Computed values

With GGA-PBEsol, we obtain for the (0001) surface of NpPd3 (P63/mmc) (film thickness 7.1 Å) a mean distance to the closest neighbouring atom of 2.815 angstrom, a vertical distance between the film's topmost and bottommost nuclei of 4.957 angstrom and a minimum interatomic distance of 2.799 angstrom. Calculations on the (11-20) surface of Cd2ZnSSe2 (P3m1) (film thickness 8.3 Å) with HSE yield a mean distance to the closest neighbouring atom of 2.454 angstrom, a vertical distance between the film's topmost and bottommost nuclei of 6.994 angstrom and a minimum interatomic distance of 2.268 angstrom. Calculations on the (110) surface of Sr2Zn3 (Cmce) (5.0 Å film) with r²SCAN yield a mean distance to the closest neighbouring atom of 2.775 angstrom, a vertical distance between the film's topmost and bottommost nuclei of 4.199 angstrom and a minimum interatomic distance of 2.470 angstrom. With GGA-PBEsol, we obtain for the (110) surface of RuFeIr4 (Pmmm) (film thickness 4.4 Å) a mean distance to the closest neighbouring atom of 2.558 angstrom, a vertical distance between the film's topmost and bottommost nuclei of 2.094 angstrom and a minimum interatomic distance of 2.515 angstrom.